Simulation summary

NbInSn in Cmce by DFT (r2SCAN) -> density 7.85 g/cm³, energy above competing phases 56 meV/atom, cohesive energy 4.11 eV/atom, states at Fermi level 0.31 per eV per atom
AgMnSe₄V in #74 by r2SCAN+U -> density 5.58 g/cm³, states at Fermi level 0.31 per eV per atom
Al₂MoO₆ in #60 by DFT (r2SCAN) -> density 4.80 g/cm³, energy above competing phases 64 meV/atom, cohesive energy 6.03 eV/atom
PdTl in P213 by DFT (r2SCAN) -> density 13.22 g/cm³, cohesive energy 3.26 eV/atom, states at Fermi level 0.341 per eV per atom
HfMnSc₂Se₆ in #146 by r2SCAN+rVV10 -> density 5.54 g/cm³, energy above competing phases 45 meV/atom, cohesive energy 5.07 eV/atom
Li₅Nb₂O₈ in #1 by DFT (r2SCAN) -> density 3.68 g/cm³, energy above competing phases 120 meV/atom, cohesive energy 5.35 eV/atom
copper(II) oxide in #131 by DFT (r2SCAN) -> density 6.14 g/cm³, cohesive energy 4.13 eV/atom; vs observed: CuO (C2/c): cohesive energy 3.86 eV per atom (298 K); CuO (tenorite, C2/c): density 6.509 g/cm³ (299 K, X-ray density)
MoO₇RhTa in #4 by r2SCAN+rVV10 -> density 7.12 g/cm³, energy above competing phases 35 meV/atom, cohesive energy 6.16 eV/atom